{"formula": "ordered Cs₀.₇₅K₀.₂₅F", "sg": "#160", "xc": "HSE06", "electron effective mass m* [m₀]": 0.47}
{"formula": "RbPbIBr2", "sg": "Cmc21", "xc": "PBEsol", "electron effective mass m* [m₀]": 0.48}
{"formula": "CaTl2Se2O8", "sg": "R-3m", "case": "on the lattice of SrTl2Se2O8", "xc": "HISS+SOC", "electron effective mass m* [m₀]": 1.19}
{"formula": "beta-gallium(III) selenide", "sg": "#9", "case": "-2% uniaxial strain along [001]", "xc": "PBEsol", "electron effective mass m* [m₀]": 0.13}
{"formula": "C₆H₃F₃", "sg": "#15", "xc": "r²SCAN+D3(BJ)", "electron effective mass m* [m₀]": 3.12}
{"formula": "Ca6SO2Br6", "sg": "P-31m", "case": "on the lattice of Ca6SO2Cl6", "xc": "r²SCAN+D3(BJ)-ATM", "electron effective mass m* [m₀]": 0.69}
{"formula": "zinc selenide", "sg": "#136", "case": "+0.75% biaxial strain in the (100) plane", "measured": "unstrained ZnSe (F-43m): electron mass 0.16 m_e (zone-centre band edge, estimated for 0 K)", "xc": "PBEsol", "electron effective mass m* [m₀]": 0.10}
{"formula": "ordered NaLiMg₀.₅Zn₀.₅Te₂", "sg": "#8", "xc": "HSE06", "electron effective mass m* [m₀]": 0.19}
{"formula": "C₄H₁₂F₄O₂Te₂Pb₂", "sg": "#2", "case": "at 4.5 GPa", "xc": "rVV10", "electron effective mass m* [m₀]": 0.78}
{"formula": "Cs2NaNF6", "sg": "Fm-3m", "xc": "r²SCAN+D4+SOC", "electron effective mass m* [m₀]": 1.64}
{"formula": "tetragonal tungsten(VI) oxide", "sg": "#129", "case": "+4.5% shear strain between [100] and [001]", "measured": "unstrained WO3 (P21/c): electron mass 0.9 m_e (298 K, approximate value)", "xc": "LDA", "remark": "doubtful", "electron effective mass m* [m₀]": 0.22}
{"formula": "Ba₂O₅Sc₂", "sg": "#123", "xc": "HLE16", "electron effective mass m* [m₀]": 0.93}
{"formula": "LuN₃W", "sg": "#161", "xc": "r2SCAN", "electron effective mass m* [m₀]": 0.56}
{"formula": "F₆SbTl₃", "sg": "#146", "xc": "HSE06", "electron effective mass m* [m₀]": 0.93}
{"formula": "Cd₃MgSe₅TeZn₂", "sg": "#8", "case": "+1.5% shear strain between [100] and [010]", "xc": "PBEsol", "electron effective mass m* [m₀]": 0.08}
{"formula": "Ga2Al5P4As3", "sg": "R3m", "case": "+1.5% biaxial strain in the (10-10) plane, other dimensions held", "xc": "r2SCAN", "remark": "doubtful", "electron effective mass m* [m₀]": 0.35}
{"formula": "Y4Hf3Zr3O18", "sg": "Cm", "case": "at 5 GPa", "xc": "BEEF-vdW", "remark": "doubtful", "electron effective mass m* [m₀]": 0.99}
{"formula": "MoN₄Na₂Si", "sg": "#82", "case": "on the lattice of Na2GeMoN4", "xc": "LDA", "electron effective mass m* [m₀]": 1.82}
{"formula": "AlN", "sg": "F-43m", "xc": "r2SCAN", "electron effective mass m* [m₀]": 0.37}
{"formula": "Bi2Te3O10", "sg": "C2/c", "case": "-1.5% biaxial strain in the (001) plane", "xc": "PBEsol", "electron effective mass m* [m₀]": 2.57}
{"formula": "C12H8O4S4", "sg": "C2221", "case": "-2.4% biaxial strain in the (001) plane", "xc": "rVV10", "electron effective mass m* [m₀]": 1.56}
{"formula": "Ba₂BiLaO₆", "sg": "#148", "xc": "HSE06", "electron effective mass m* [m₀]": 0.49}
{"formula": "digallium pentatelluride", "sg": "#87", "xc": "PBEsol", "remark": "doubtful", "electron effective mass m* [m₀]": 0.15}
{"formula": "beta-PbO", "sg": "Pbcm", "xc": "r²SCAN+D3(BJ)", "electron effective mass m* [m₀]": 0.34}